Within HSE06, a Si-on-Hf substitution complexed with a Ta-on-Hf substitution in monoclinic hafnium oxide in P2₁/c (charge 0, spin 1/2, about C1 symmetry, nucleus: O with 1 Ta at 2.04 Å and 2 Hf at 2.10 to 2.14 Å, 2.77 Å from the atom with the most spin) is found to have a ¹⁷O HFC principal value Aii (lowest in magnitude) of -37.8 MHz, a ¹⁷O principal hyperfine coupling constant (middle by magnitude) of -38.0 MHz, a largest-magnitude principal value of the ¹⁷O hyperfine tensor of -48.2 MHz and a core contribution to the ¹⁷O Fermi contact term of 1.90 MHz.
Within HSE06, a Ta-on-Hf substitution in HZO in Pc (polar orthorhombic phase, Hf and Zr in alternate (001) planes, charge 0, spin 1/2, about C1 symmetry, nucleus: O with 1 Ta at 2.04 Å, 1 Zr at 2.14 Å and 1 Hf at 2.15 Å, 2.04 Å from the atom with the most spin) is found to have a ¹⁷O HFC principal value Aii (lowest in magnitude) of -3.56 MHz, a ¹⁷O principal hyperfine coupling constant (middle by magnitude) of 7.14 MHz, a largest-magnitude principal value of the ¹⁷O hyperfine tensor of 8.50 MHz and a core contribution to the ¹⁷O Fermi contact term of 1.00 MHz.